[r2SCAN on r2SCAN+rVV10 geometries] clean Ru(0001) surface, surface Ru atom (bonded to 9 Ru, and to Mo of the adsorbate; 0.1 Å above the adsorbate-free surface's top heavy atom; one of 2 alike) beside the adsorbed product of the step MoCl3* → MoCl2* + Cl* (earlier: MoCl5 dissociates at its bond to Cl, then the fragment gives Cl to the face), coverage 0.99 per nm² (remark: the product may have lower forms): Ru Bader charge (ground state) = -0.11 e, q_Bader(Ru) with the core hole (hole charge included) = -0.41 e, range of initial-state Ru 3d5/2 core-level shifts among like atoms (max − min) = 0.07 eV
[DFT-r2SCAN] Ru(0001)/a-HfO2/Ru(0001), Ru atom (bonded to 12 Ru at 2.64 to 2.71 Å; 4.2 Å into the electrode from the electrode's outer plane) in a stack (remark: one small model of the interface; the stack has a lower, rebuilt form): Ru Bader charge (ground state) = -0.01 e
[DFT-r2SCAN] Ru atom dissolved interstitially in amorphous SiOCN with 11% H content, charge +3, mean over cells' lowest sites (remark: the glass is a bond-switching model): Q_B(Ru) = 0.95 e, total spin moment M_tot = 1 μ_B
[r2SCAN on r2SCAN+rVV10 geometries] clean RuAl(110), surface Ru atom (bonded to 6 Al and 4 Ru, and to F of the adsorbate; level with the adsorbate-free surface's top heavy atom; one of 4 alike) beside reacted NF3 (split into N (on Al and Ru) and 3 × F (on Al and Ru)), coverage 1.00 per nm² (remark: other products may be lower): Ru Bader charge (ground state) = -1.57 e, q_Bader(Ru) with the core hole (hole charge included) = -1.43 e, range of initial-state Ru 3d5/2 core-level shifts among like atoms (max − min) = 0.07 eV
[DFT-r2SCAN] tungsten (Im-3m), substitutional Ru on the W site at the maximum of the generalized stacking fault energy (GSFE) curve for 1/2[1-11] slip on the (110) plane: ruthenium Bader net charge at the nearest site to the fault plane = -0.75 e, distance between ruthenium and its closest atom, for Ru on the site nearest the fault plane = 2.649 Å, net atomic charge of Ru from Bader analysis, far from the fault = -0.75 e, Ru nearest-neighbour distance far from the fault plane = 2.753 Å, ΔV_rel at a site remote from the fault plane = -1.9 Å3
[DFT-r2SCAN] MoN (Pnma), Ru on Mo's site: net Bader charge of ruthenium = 0.92 e, atomic magnetic moment of ruthenium = 0.0 μ_B, relaxation volume ΔV_rel = -0.9 Å3, d_min(Ru-N) = 2.16 Å, d_min(Ru-Mo) = 2.72 Å
[DFT-r2SCAN] ditantalum nitride (P-31m), diffusion of interstitial Ru: Bader charge on Ru in the most stable configuration = -1.21 e, local magnetic moment on Ru in the most stable configuration = 0.0 μ_B, defect relaxation volume in the ground state = 16.6 Å3, minimum Ru-Ta distance in the ground state = 2.39 Å, minimum Ru-N distance in the ground state = 2.57 Å
[DFT-r2SCAN] CuAl2 (I4/mcm), Ru on Cu's site: net Bader charge of ruthenium = -4.17 e, atomic magnetic moment of ruthenium = 0.0 μ_B, relaxation volume ΔV_rel = 3.9 Å3, d_min(Ru-Cu) = 2.51 Å, d_min(Ru-Al) = 2.53 Å